First-principles data

With r2SCAN+rVV10, we obtain for an In atom (in C2H6In; bonded to 2 C, and to 3 Pt of the surface) of the adsorbed product of the step InMe3 → InMe2* + Me* on adsorbate-free Pt(111) (areal coverage of 0.94 per square nanometer) (remark: the program warned about the relaxation's electronic state; the product may have lower forms) a d(In–C) of 2.18 Å, a length of the shortest bond from indium to surface platinum of 2.77 Å, a longest In–Pt bond length to the surface of 2.84 Å and a z coordinate relative to the highest non-hydrogen atom of the slab without adsorbate of 2.3 Å.
Calculations on an In atom (in C2H6In; bonded to 2 C, and to 2 Ge of the surface) of the adsorbed product of the step InMe3 → InMe2* + Me* on clean (100) surface of germanium with p(2×2) ordering of buckled dimers (areal coverage of 0.78 per square nanometer) with r2SCAN+rVV10 (remark: the product may have lower forms) yield a d(In–C) of 2.17 Å, a length of the shortest bond from indium to surface germanium of 2.74 Å, a longest In–Ge bond length to the surface of 2.95 Å and a z coordinate relative to the highest non-hydrogen atom of the slab without adsorbate of 1.8 Å.